DFT results

PBEsol predicts that a neutral selenium monovacancy (VSe) (site 3 of 6) in a sheet of In4Se3S (periodic cell with 32 atoms) has a computed largest spacing between adjacent energy levels near the Fermi level of 0.758 eV and a computed energy of the lowest unoccupied state relative to the highest occupied state of 0.758 eV.

r²SCAN gives a neutral oxygen monovacancy (VO) (site 2 of 5) in monoclinic Lu2AlNbO7 (space group Cm) (supercell size: 33 atoms, reference: pure elements) a formation enthalpy of 6.78 eV.